Computed values

## monoclinic HfO2 [P21/c], interstitial B, net spin 0 μB at charge +3 and 1 μB at charge +2, in a metastable form at charge +3
DD-r²SCAN results
remark: one charge is never the lowest (negative U)
transition level above valence band (+3/+2): 4.57 eV
transition level below conduction band (+3/+2): 2.01 eV

## α-cristobalite SiO2(101) with 4.9 Cl per nm², etch step (*O)3SiCl + HF(g) + H2O(g) → (*O)3SiF + HCl(g) + H2O(g) (HF replacing Cl, with H2O as the proton's relay), 1.63 nm² cell
r²SCAN+rVV10 results
highest occupied level of the slab (before the step, relative to vacuum): -8.57 eV
lowest unoccupied level of the slab (before the step, relative to vacuum): -1.77 eV
change in the cell's outward dipole (at the transition state, from the surface before the step): 0.43 e Å

## amorphous Si3N4 with 4.3 NH2 and 4.3 NH per nm², carrying the product of N-H* + Ru(EtCp)(dmpd) → N-Ru(EtCp)* + Hdmpd, reaction Ru(EtCp)* + H2 → RuH(EtCp)* + H* (with that H on an atom that held the fragment), cell footprint 1.16 nm², gas pressure set to 10 Pa
transition-state theory on r²SCAN+rVV10 results
remark: not checked against measurements; a higher saddle may lie on the way; an unconfirmed saddle; from a constrained structure, not a true saddle; includes a rearrangement of the surface; its edge-sharing tetrahedra may be unusually reactive; one patch of a glass that a learned potential made; the precursor's own reaction is doubtful; the reference surface relaxed to a lower form; the slab has a lower form
Arrhenius activation energy of the reaction from the adsorbed state (250 °C): 0.89 eV
log10 of the prefactor of the reaction from the adsorbed state in s⁻¹ (250 °C): 12.9
log10 of the rate constant of the reaction from the adsorbed state in s⁻¹ (250 °C): 4.4
log10 of the forward rate per site in s⁻¹, ignoring the reverse reaction (250 °C): -3.8

## gaseous GeCl(NH2)3⁺, doublet, cation of: triaminochlorogermane
ωB97X-D3(BJ) results
largest N-Ge-N angle: 110 degrees

## interstitial fluorine at the Σ = 5 (310)[001] symmetrical tilt grain boundary in fluorite-type CoSi2, solute coverage of one atom per 0.89 nm²
RPBE results
remark: not checked against measurements; the fracture surfaces are metastable; the host has moments that may be an artifact
Rice-Wang change in the work of separation per solute atom (negative if embrittling) (solute left where the cleavage finds it): -2.35 eV

## the reaction BHOC(CH3)(CHC(CH3)(O))* → acac* + BH* on Co(0001), acac: acetylacetonate
r²SCAN+rVV10//rev-vdW-DF2 results
remark: the same calculation in rev-vdW-DF2 missed its lab check
activation barrier from the adsorbed reactant: 1.11 eV

## CuAu-ordered GaAlAs2 [P-4m2], substitutional B on the As site (B_As), alloy with an ordered atomic arrangement
r2SCAN meta-GGA results
Bader charge of the B atom (defect charge -1): -1.79 e
Bader charge of the B atom (defect charge -2): -1.83 e

## rutile-structured TiO2, (110) film clamped to the lattice of RhO2, space group Cmm2, the ideal rutile cell's axes a ≤ b
DFT (PBEsol) results
remark: not checked against measurements; the cell is polar, so this may be a frozen ferroelectric's response; undoped rutile TiO2 comes out much too soft
ionic polarization from formal charges: 32.4 μC/cm²

## tetragonal LaAu2Si2 [I4/mmm], r2SCAN-optimized geometry
r²SCAN + SOC + Boltzmann transport with a constant relaxation time results
remark: the same calculation in r2SCAN missed its lab check on Hall coefficients for a constant mean free path
ordinary weak-field Hall coefficient at 295 K (negative if electron-like) (field along a): 2.92 ×10⁻¹⁰ m³/C
ordinary weak-field Hall coefficient at 295 K (negative if electron-like) (field along c): 0.654 ×10⁻¹⁰ m³/C
ordinary weak-field Hall coefficient at 295 K (negative if electron-like) (averaged over directions): 2.17 ×10⁻¹⁰ m³/C

## clean (110) surface of molybdenum, surface Mo atom (bonded to H and 10 Mo, and to O of the adsorbate; 0.1 Å above the adsorbate-free surface's top heavy atom) beside reacted MeOH (split into CH3O (on Mo) and H (on Mo)), surface coverage 0.89 nm⁻²
PBEsol ΔSCF on r²SCAN+rVV10 geometries results
remark: other products may be lower
core-level Mo 3d5/2 binding energy (from the Fermi level, calibrated to one measured line): 227.90 eV
core-level Mo 3d5/2 binding-energy shift (relative to the substrate's own line): 0.00 eV

## F interstitial in amorphous In-Ga-Zn-O (In:Ga:Zn = 2:1:1), fluoride site in the -1 state, F–cation distances 2.02 Å (Zn) and 2.13 Å (In), E_F at the CB edge, ref. ½F2
DD-PBE0 results
remark: a learned potential made the glass; not checked against measurements; one site in one model; includes a lasting rearrangement of the glass
formation energy (charge -1): -3.17 eV

## gaseous [ZnH(OiPr)]2
PBE0-D3(BJ) results
dipole moment: 0.09 D
HOMO energy: -7.60 eV
calculated HOMO-LUMO gap: 7.37 eV
zero-point energy: 550.4 kJ/mol
standard entropy at 298 K: 525 J/(mol K)
harmonic wavenumber of the strongest infrared band: 1166 cm-1

## amorphous multicomponent oxide with In, Ga and Zn cations in a mole ratio of 1:3:2, Zn atom (neighbours O at 2.01, 2.02, 2.06 and 2.23 Å; H at 1.78 Å; nearest metal In at 2.97 Å; 1.78 Å from the defect) at interstitial H (charge -1; as H on metal; nearest metals Zn at 1.8 Å, In at 1.9 Å, Ga at 2.7 Å, In at 3.2 Å and Ga at 3.2 Å)
HSE06 ΔSCF on r²SCAN geometries results
remark: not checked against measurements; a learned potential made the glass; usually not the lowest form at this charge; without the cell's charged background, about 0.2 eV higher per unit of positive charge
core-level Zn 2p binding-energy shift (relative to its element's mean in the defect-free film): -0.42 eV

## rhombohedral ZnInGaO4 [R3m], oxygen monovacancy (V_O), charge-neutral defect on the oxygen site surrounded by 1 Ga and 3 Zn in an ordered structural model
HSE06 hybrid DFT results
remark: its small supercell probably lowers the symmetry; a lower structure may have been missed; this charge state may not be the stable one
distance from the vacant site to Zn (the 2 nearest Zn): 1.76 Å
distance from the vacant site to Zn (the 3rd nearest Zn): 1.78 Å
distance from the vacant site to Ga (the nearest Ga): 2.22 Å

## wurtzite GaN with Lu on 8.33% of the cation sites, (0001) film at 0% biaxial strain, one quasi-random Ga44Lu4N48 cell, lowest unconstrained path found for polarization reversal in 48 formula units
r²SCAN+rVV10 results
remark: not checked against measurements
switching barrier: 107.6 meV per formula unit

## (B, Lu)-codoped w-AlN with B on 16.7% and Lu on 16.7% of cation sites, fully relaxed, single Al32B8Lu8N48 SQS, single domain
HSE06 hybrid DFT results
remark: not checked against measurements
piezoelectric constant e33: 1.75 C/m²
piezoelectric constant e31: -0.69 C/m²
piezoelectric constant e15: -0.24 C/m²
piezoelectric constant e31,f of a clamped film: -1.43 C/m²